(V_O + N) near the interface of amorphous SiO2 with overlying orthorhombic Hf0.5Zr0.5O2(100), depth into orthorhombic Hf0.5Zr0.5O2 from interface 1: 0.7 Å
functional: hybrid DFT (HSE06)
remark: one site in one model; a lower state of another sort isn't counted; the defect moves or rebonds away from this site; includes a wider rearrangement of the stack; its depth differs with its charge; not checked against measurements
binding energy (positive if bound) relative to a free N atom (Fermi level at the VBM of orthorhombic Hf0.5Zr0.5O2): 8.37 eV

an O vacancy with added N near the interface of amorphous SiO2 on amorphous InGaZnO4, 6.3 Å into the amorphous InGaZnO4 from interface 2
functional: DFT (r2SCAN)
remark: one site in one model; an unsure charge correction; a lower structure may be missing; includes a wider rearrangement of the stack; its depth differs with its charge; not checked against measurements
binding energy (positive if bound) relative to a free N atom (Fermi level at the VBM of amorphous InGaZnO4): 5.02 eV
binding energy (positive if bound) relative to a free N atom (Fermi level at mid-gap of amorphous InGaZnO4): 2.86 eV

O-deficient site (V_O) with added N close to the a-HfO2/a-SiO2 interface, depth in a-HfO2 = 5.5 Å, relative to interface 1
functional: HISS
remark: one site in one model; a lower structure may be missing; not checked against measurements
binding energy (positive if bound) relative to a free N atom (Fermi level at mid-gap of amorphous HfO2): 3.15 eV